DFT results

RuCo₂Cu (R3m), point defect Mn_{Co} (site 4 of 4), 6.25% Mn by r2SCAN meta-GGA -> density of states within about 0.4 eV of the Fermi level 0.893 states/eV per atom, spin polarisation near the Fermi level -20.84 %, net spin moment of the cell 35.15 μB, largest spin moment on one atom 3.655 μB
NiAl₁₂ (Im3̄) by r2SCAN meta-GGA -> density of states within about 0.4 eV of the Fermi level 0.371 states/eV per atom
Sr5IrSnN2 (P4/mmm), neutral N vacancy, 36-atom cell by BLYP (remark: not the ground state) -> density of states within about 0.4 eV of the Fermi level 0.632 states/eV per atom, spin polarisation near the Fermi level -5.29 %, net spin moment of the cell 4.749 μB, largest spin moment on one atom 0.815 μB
Cr3Si-type Nb₃Al, point defect Li_{Al}, 25% Li by OFR2 -> density of states within about 0.4 eV of the Fermi level 1.267 states/eV per atom
C14 Be2W (P63/mmc), Zr substituting for W, 1 in 12 by HSE06 hybrid DFT -> density of states within about 0.4 eV of the Fermi level 0.223 states/eV per atom
PdAuO₂ (P6₃/mmc) by HISS -> density of states within about 0.4 eV of the Fermi level 0.434 states/eV per atom
CaTi₂O₄ (Cmcm), point defect Y_{Ca}, 1 in 6 by r2SCAN meta-GGA -> density of states within about 0.4 eV of the Fermi level 0.433 states/eV per atom
Ag₃BiSe₄ (I4̄2m), point defect Mg_{Ag} (site 1 of 2), 1 in 12 by DFT (PBEsol) -> density of states within about 0.4 eV of the Fermi level 0.546 states/eV per atom
Mg14InBi (P4/mmm), neutral Mg vacancy (site 5 of 5), 32-atom cell by r2SCAN meta-GGA -> density of states within about 0.4 eV of the Fermi level 0.387 states/eV per atom
Sr₂IrRh₄Sb₃ (P4̄m2), point defect V_{Rh}⁰ (site 1 of 3), 30-atom cell by HSE06 hybrid DFT -> density of states within about 0.4 eV of the Fermi level 0.507 states/eV per atom
Zr2S3 (P-31c) by GFN1-xTB (tight binding) -> density of states within about 0.4 eV of the Fermi level 2.113 states/eV per atom
MoRu4Al3 (I4/mmm) by HSE06 hybrid DFT -> density of states within about 0.4 eV of the Fermi level 0.275 states/eV per atom